First-principles data

With r2SCAN+DMFT at 600 K with a fixed double counting, we obtain for MgMnTe4 in P21/c a mean long-time local moment on manganese in dynamical mean-field theory of 4.48 Bohr magnetons.